First-principles data

r2SCAN+rVV10 run on (C2H6)(CH4)(HCl)2(PCl2F) in P-1 finished: net magnetization = 0.00 μ_B/atom
DFT (r2SCAN) run on tetragonal SrLa2O4 in I-42d, No. 122 finished: net magnetization = 0.00 μ_B/atom
DFT (r2SCAN) run on orthorhombic BaGeO2 in Cmcm, No. 63 finished: net magnetization = 0.00 μ_B/atom
DFT (r2SCAN) run on Sc2NiOs3 in R-3m finished: net magnetization = 0.00 μ_B/atom
DFT (r2SCAN) run on beta-dimolybdenum nitride finished: net magnetization = 0.00 μ_B/atom
hybrid DFT (HSE06) run on monoclinic ordered In0.5Ga0.5SeCl in P21, No. 4 finished: net magnetization = 0.00 μ_B/atom
DFT (r2SCAN) run on orthorhombic ScZr5Be2B10 in Amm2, No. 38 finished: net magnetization = 0.00 μ_B/atom
hybrid DFT (HSE06) run on pyrochlore bismuth stannate finished: net magnetization = 0.00 μ_B/atom
DFT (r2SCAN) run on YTiNbO6 in Pna21 finished: net magnetization = 0.00 μ_B/atom
r2SCAN+rVV10 run on orthorhombic CuCrSnS3 in Pnma, No. 62 (remark: the magnetic order is undecided) finished: net magnetization = 0.50 μ_B/atom
DFT-PBEsol run on orthorhombic Li2In3Ge3 in Imm2, No. 44 finished: net magnetization = 0.00 μ_B/atom
r2SCAN+rVV10 run on RbTlCdSe3 in C2/c finished: net magnetization = 0.00 μ_B/atom
r2SCAN+U run on brannerite-type manganese metavanadate in C2/m, No. 12 (remark: the magnetic order is undecided) finished: net magnetization = 0.56 μ_B/atom
DFT (r2SCAN) run on monoclinic Be2AlVO6 in Cm, No. 8 finished: net magnetization = 0.00 μ_B/atom
DFT (r2SCAN) run on monoclinic ordered CaHf1.5Ti1.5O7 in C2/c, No. 15 finished: net magnetization = 0.00 μ_B/atom
DFT (r2SCAN) run on hexagonal TiBeSi in P-6m2, No. 187 finished: net magnetization = 0.00 μ_B/atom
DFT (r2SCAN) run on tetragonal Sr4PtBi2 in I-42d, No. 122 finished: net magnetization = 0.00 μ_B/atom
DFT (r2SCAN) run on tetragonal ScNb5C6 in P4/mmm, No. 123 finished: net magnetization = 0.00 μ_B/atom
DFT-PBEsol run on trigonal Fe3CoSi4 in P3, No. 143 (remark: the magnetic order is undecided) finished: net magnetization = 0.13 μ_B/atom
hybrid DFT (HSE06) run on hexagonal Ca2AlSiAs in P63/mmc, No. 194 finished: net magnetization = 0.00 μ_B/atom
DFT (r2SCAN) run on trigonal Hf6Se2S in P-3m1, No. 164 finished: net magnetization = 0.00 μ_B/atom
r2SCAN+rVV10 run on cubic Sr2AuSb in Fm-3m, No. 225 finished: net magnetization = 0.00 μ_B/atom
r2SCAN+rVV10 run on monoclinic In2Te3S2 in C2/m, No. 12 finished: net magnetization = 0.00 μ_B/atom
DFT (r2SCAN) run on tetragonal zinc silicate (Zn2SiO4) in I-42m, No. 121 finished: net magnetization = 0.00 μ_B/atom
r2SCAN+U run on tetragonal MgNi3O4 in P4/mmm, No. 123 finished: net magnetization = 0.00 μ_B/atom
HSEsol run on monoclinic LiBe2AlS4 in Pc, No. 7 finished: net magnetization = 0.00 μ_B/atom
DFT (r2SCAN) run on monoclinic Sc3Te2S2 in C2/m, No. 12 finished: net magnetization = 0.00 μ_B/atom
r2SCAN+rVV10 run on tetragonal osmium disilicide (OsSi2) in P4/mmm, No. 123 finished: net magnetization = 0.00 μ_B/atom
DFT (r2SCAN) run on tetragonal ordered AuIn1.5Ga0.5 in P-4m2, No. 115 finished: net magnetization = 0.00 μ_B/atom
DFT (r2SCAN) run on RbOsO4 in I41/a finished: net magnetization = 0.00 μ_B/atom
r2SCAN+rVV10 run on monoclinic ordered InSe0.5S0.5 in Cc, No. 9 finished: net magnetization = 0.00 μ_B/atom
r2SCAN+U run on monoclinic ordered Rb0.5K0.5Ni2CoO6 in C2/m, No. 12 finished: net magnetization = 0.00 μ_B/atom